Crystal	Space group	Case	Method	Remark	Result	measured
monoclinic AsOF	Cc, #9	(100) in-plane biaxial strain of +2%	PET-OMat-S+D3(BJ) (machine-learned potential)	-	cell volume per atom 17.4 Å³/atom	-
monoclinic In<sub>2</sub>Al<sub>3</sub>AsSb<sub>4</sub>	Cm, #8	-	DFT (PBEsol)	-	m<sub>h</sub>* (harmonic average over directions) 0.109 m_e	-
cubic Cs<sub>2</sub>RbIrO<sub>6</sub>	Fm-3m, #225	-	DFT-LDA	doubtful: it includes the strain energy of another functional's geometry	formation energy per atom -1.32 eV/atom	-
monoclinic AgCuSe<sub>6</sub>	C2/m, #12	(100) in-plane biaxial strain of +1%	r²SCAN+rVV10	-	average DOS within approximately ±0.2 eV of the Fermi level 0.327 states/eV per atom; E(ε) − E(0) 0.697 meV per atom; average in-plane stress (tensile positive) 0.511 GPa	-
triclinic C<sub>6</sub>H<sub>12</sub>N<sub>2</sub>Te<sub>4</sub>	P-1, #2	-	MN15	-	threshold energy for strong absorption (10 per micrometer) 3.014 eV; reflectance at 589 nm 16.71 %; real part of the complex refractive index at 589 nm 2.383; optical constant k at λ = 589 nm 0.000; real part of the complex refractive index at 193 nm 2.354; optical constant k at λ = 193 nm 0.721	-
hexagonal LaInBi<sub>2</sub>	P6/mmm, #191	-	MACE-MPA-0 (machine-learned potential)	-	C<sub>44</sub> 16.25 GPa; Poisson's ratio (Hill) 0.345; longitudinal sound velocity v<sub>l</sub> (polycrystalline) 2.808 km/s; transverse elastic wave velocity in the polycrystal 1.367 km/s; θ<sub>D</sub>^el 142.1 K	-
cubic HgSe<sub>2</sub>	Fm-3m, #225	same cell size and shape as ZnSe<sub>2</sub>	HSEsol	-	average DOS within approximately ±0.2 eV of the Fermi level 0.537 states/eV per atom; avg. Fermi velocity v<sub>F</sub> 9.029 10⁵ m/s	-
trigonal CaInVF<sub>6</sub>	P312, #149	uniaxial [0001] strain of +2%	r2SCAN meta-GGA	-	cell volume per atom 17.8 Å³/atom	-
rhombohedral BiNi<sub>2</sub>GaO<sub>6</sub>	R3, #146	-	r2SCAN meta-GGA	-	theoretical E<sub>gap</sub> 0.22 eV	-
tetragonal LiReO<sub>4</sub>	I4<sub>1</sub>cd, #110	-	HSE06 hybrid DFT	-	formation energy per atom -1.84 eV/atom	LiReO4 (phase not stated): formation enthalpy -1060.4 kJ/mol (298.15 K)
cubic Mn<sub>7</sub>Ru	Im-3m, #229	-	rMS-RPBEl	doubtful: the cell isn't fully relaxed	average DOS within approximately ±0.2 eV of the Fermi level 0.899 states/eV per atom; DOS spin polarization near E<sub>F</sub> 84.01 %; largest single-site spin moment (m<sub>max</sub>) 3.135 Bohr magnetons	-
monoclinic Nb<sub>2</sub>CoSb	P2<sub>1</sub>/m, #11	-	DFT (PBEsol)	-	bulk modulus K 170 GPa	-